DFT results

formula  case  functional  ε$_{HOMO}$ of the starting slab relative to the vacuum level [eV]  lowest unoccupied eigenvalue of the slab prior to the step (E$_{vac}$ = 0) [eV]  E$_{HOMO}$ (slab, vs. vacuum, after reaction, any gas product removed) [eV]  slab LUMO energy relative to vacuum after the reaction step (any gaseous product removed) [eV]
α-cristobalite SiO2(101) with 4.9 single silanols per nm²  reaction O-SiH2(NEt2)* + OH → O-SiH2(NEtCHMe)* + H2O (hydrogen abstraction by a radical; following O-H* + SiH2(NEt2)2 → O-SiH2(NEt2)* + HNEt2; the grafted Si is bonded to one O of the surface), 1.63 nm² cell  r2SCAN+rVV10  -6.24  -1.05  -3.82  -1.44